First-principles data

Crystal; Space group; Functional; Remark; E_form [eV/atom]
orthorhombic V5Ge; Cmmm; PET-OMat-S (machine-learned potential); -; -0.2
tetragonal AuPtAl2Ba; I4mm; MACE-MPA-0 (machine-learned potential); -; -0.8
tetragonal ordered Hf0.25Ti0.75Sn2; P422; PET-OMat-S (machine-learned potential); -; -0.2
tetragonal VMgGe; P4/nmm; DFT-PBEsol; -; -0.3
monoclinic HfGeO4 (hafnium germanate); C2/m; WC; doubtful: it includes the strain energy of another functional's geometry; -2.6
tetragonal CsMgRbF4; I4mm; rev-vdW-DF2; -; -3.2
SrCaPb2TeS3; Pm; DFT (LDA); doubtful: it includes the strain energy of another functional's geometry; -1.3
rhombohedral TaSe2H; R3m; SCAN+rVV10; -; -0.8
rhombohedral NbLaSr2O6; R-3; MS-B86bl; -; -2.9
cubic AlNiFeTa; F-43m; mBEEF; -; -0.5
Pt6Zn2N; Fm-3m; r2SCAN-L; -; 0.0
trigonal AuAlBa2; P3m1; MACE-MPA-0 (machine-learned potential); -; -0.3
trigonal PtMo3S7Te; P3m1; HSE06+D3(BJ); -; -0.6
orthorhombic BiIn6Ba2Sb; Amm2; MS-B86bl; doubtful: it includes the strain energy of another functional's geometry; -0.4
monoclinic ordered Cs0.75Rb1.25Se; Pm; DFT-PBEsol; -; -1.1
tetragonal CoW; P4/mmm; DFT-PBEsol; -; 0.0
V3Ir5; Amm2; PET-OMat-S (machine-learned potential); -; -0.5
tetragonal Al8NiSc2; P4/mmm; DFT-PBEsol; -; -0.5
orthorhombic Be4Na4AsP3; Imm2; PET-MAD-S 1.6 (machine-learned potential); -; -0.6
Ga3BN2P2; P-4m2; DFT (LDA); -; -0.4
rhombohedral MgCaSbI; R-3m; DFT (LDA); doubtful: it includes the strain energy of another functional's geometry; -1.2
Ni4MnCu3; Fmm2; DFT-r2SCAN; -; 0.0
tetragonal CaSr3S2O2; P4/mmm; MACE-MPA-0 (machine-learned potential); -; -2.3
hexagonal GaV4GeC2; P-6m2; DFT-PBEsol; -; -0.6
rhombohedral Zn3Hg2S3Se2; R3m; DFT-PBEsol; -; -0.5
rhombohedral AlGa3BSb5; R3m; DFT-PBEsol; -; 0.1
tetragonal In2CuAsSe2; I-4m2; r2SCAN+D3(BJ); doubtful: it includes the strain energy of another functional's geometry; -0.5
tetragonal Cu3Nb; P4/nmm; PET-OMat-S (machine-learned potential); -; 0.0
hexagonal ZnHf2N; P63/mmc; WC; doubtful: it includes the strain energy of another functional's geometry; -1.1
RuAl7; Cmmm; DFT-HSE06; doubtful: it includes the strain energy of another functional's geometry; -0.2
HfAuZn2; F-43m; SevenNet-l3i5 (machine-learned potential); -; -0.3
tetragonal ZrSc4Mg3; P4/mmm; MS-B86bl; -; 0.0